We ran r2SCAN+rVV10 on fcc Ar (space group No. 225) and found that its Ar 3p orbital occupancy per atom is 6.0 and its occupied Ar 3p band center relative to the valence band maximum is -0.59 eV.

When NaAlSe2 (space group No. 140) is calculated with DFT (r2SCAN), the Al 3p orbital occupancy per atom is 1.7, the Se 4p orbital occupancy per atom is 4.8 and the occupied Se 4p band center relative to the valence band maximum is -1.96 eV.

When Zr6RuIn2 (space group P-62m) is calculated with DFT (r2SCAN), the Zr 4d orbital occupancy per atom is 3.0, the zirconium 4d band centre (filled states only, Fermi level at zero) is -1.51 eV, the Ru 4d orbital occupancy per atom is 7.3, the ruthenium 4d band centre (filled states only, Fermi level at zero) is -2.74 eV, the In 5s orbital occupancy per atom is 1.2 and the indium 5s band centre (filled states only, Fermi level at zero) is -5.86 eV.

When Nd2Ni2Al (space group No. 71) is calculated with DFT (r2SCAN), the Nd 5d orbital occupancy per atom is 2.3, the neodymium 5d band centre (filled states only, Fermi level at zero) is -2.06 eV, the Ni 3d orbital occupancy per atom is 8.9, the nickel 3d band centre (filled states only, Fermi level at zero) is -1.85 eV, the Al 3p orbital occupancy per atom is 2.3 and the aluminum 3p band centre (filled states only, Fermi level at zero) is -2.29 eV.

We ran DFT (r2SCAN) on AlP3O9 (space group No. 165) and found that its Al 3p orbital occupancy per atom is 0.8, its occupied Al 3p band center relative to the valence band maximum is -5.58 eV, its P 3p orbital occupancy per atom is 1.1, its occupied P 3p band center relative to the valence band maximum is -6.08 eV, its O 2p orbital occupancy per atom is 5.0 and its occupied O 2p band center relative to the valence band maximum is -3.22 eV.

We ran DFT (r2SCAN) on CaAgSn (space group No. 187) and found that its Ag 4d orbital occupancy per atom is 9.8, its silver 4d band centre (filled states only, Fermi level at zero) is -4.78 eV, its Sn 5s orbital occupancy per atom is 1.6, its tin 5s band centre (filled states only, Fermi level at zero) is -7.21 eV, its Sn 5p orbital occupancy per atom is 3.7 and its tin 5p band centre (filled states only, Fermi level at zero) is -1.87 eV.

When Sc4Ru2RhIn (space group R-3m) is calculated with DFT (r2SCAN), the In 5s orbital occupancy per atom is 1.2, the indium 5s band centre (filled states only, Fermi level at zero) is -6.38 eV, the In 5p orbital occupancy per atom is 2.6 and the indium 5p band centre (filled states only, Fermi level at zero) is -2.48 eV.

When Hf4Zr3Ti (space group No. 25) is calculated with DFT (r2SCAN), the Hf 5d orbital occupancy per atom is 3.0, the hafnium 5d band centre (filled states only, Fermi level at zero) is -1.58 eV, the Zr 4d orbital occupancy per atom is 3.3, the zirconium 4d band centre (filled states only, Fermi level at zero) is -1.53 eV, the Ti 3d orbital occupancy per atom is 2.9 and the titanium 3d band centre (filled states only, Fermi level at zero) is -1.19 eV.